Simulation summary

When ErCoAg intermetallic (No. 74) is calculated with PET-OMat-S (machine-learned potential), the incompressibility is 90 GPa. When BaPt$_{2}$Zn$_{4}$ intermetallic (No. 139) is calculated with DFT (PBEsol), the incompressibility is 112 GPa. We ran DFT (PBEsol) on Ge$_{6}$S$_{2}$Se$_{3}$Te (No. 10) and found that its incompressibility is 65 GPa. When tin lead oxide (Sn$_{2}$PbO$_{6}$) (No. 8) is calculated with SevenNet-l3i5 (machine-learned potential), the incompressibility is 98 GPa. When Ag2Pb2S3 (C2/m) is calculated with DFT (PBEsol), the incompressibility is 37 GPa. We ran MACE-MPA-0 (machine-learned potential) on YAgAu$_{2}$ intermetallic (No. 139) and found that its incompressibility is 84 GPa. We ran HSE12s on magnesium yttrium tin nitride (MgY$_{2}$SnN$_{4}$) (No. 121) and found that its incompressibility is 123 GPa. We ran PET-MAD-S 1.6 (machine-learned potential) on GaScAg$_{2}$Se$_{2}$Te$_{2}$ (No. 5) and found that its incompressibility is 47 GPa. When strontium tin silver nitride (Sr$_{2}$SnAgN) (No. 123) is calculated with DFT (PBEsol), the incompressibility is 52 GPa. When cadmium mercury zinc telluride (Cd$_{2}$HgZnTe$_{4}$) (No. 156) is calculated with DFT (PBEsol), the incompressibility is 43 GPa. When lithium scandium telluride (LiScTe$_{2}$) (No. 164) is calculated with GAM, the incompressibility is 29 GPa. We ran DFT (PBEsol) on HfPdSi (C2/m) and found that its incompressibility is 183 GPa. When hafnium zirconium titanium nitride (HfZr$_{2}$TiN$_{4}$) (No. 25) is calculated with DFT (PBEsol), the incompressibility is 275 GPa. When VW$_{3}$ intermetallic (No. 123) is calculated with DFT (PBEsol), the incompressibility is 296 GPa. When lutetium tantalum oxide (Lu$_{6}$TaO$_{12}$) (No. 148) is calculated with DFT (PBEsol), the incompressibility is 171 GPa. We ran PET-OMat-S (machine-learned potential) on MoFeIr$_{2}$ intermetallic (No. 119) and found that its incompressibility is 211 GPa.